- KAuI3 (C2/m): HSE06 computed smallest direct gap 1.04 eV
- K2NbO3(OH) (P2/c): r2SCAN formation enthalpy -2.27 eV per atom
- Tl3SbS4 (I-43m): HSE06 computed band gap Eg 1.87 eV
- NaAlSnSe4 (I-4): HSE06 computed smallest direct gap 3.19 eV, computed band-gap energy (incl. SOC) 3.06 eV
- YPd6Pb (Fm-3m): PBEsol mass density 11.72 g/cm³, density of states at the Fermi level 0.23 per eV per atom
- NaSrAg2As2 (P-3m1): r2SCAN volume 23.6 Å3/atom
- NaBaSb (P6_3/mmc): r²SCAN+rVV10 magnetic moment per atom 0.00 μB per atom
- TiTc2Al (Fm-3m): PET-OMAD, quasi-harmonic to first order (on a structure that the potential relaxed and DFT didn't) direction-averaged linear CTE at 300 K (MLIP) 7.4 ×10⁻⁶ K⁻¹, mean αL (ML potential, 300–1000 K) 8.0 ×10⁻⁶ K⁻¹, thermodynamic Grüneisen parameter at 300 K computed with a machine-learned interatomic potential 1.65, linear thermal expansion coefficient along the a axis at 300 K from a machine-learning potential 7.4 ×10⁻⁶ K⁻¹, αb (300 K, MLIP) 7.4 ×10⁻⁶ K⁻¹, αc (300 K, MLIP) 7.4 ×10⁻⁶ K⁻¹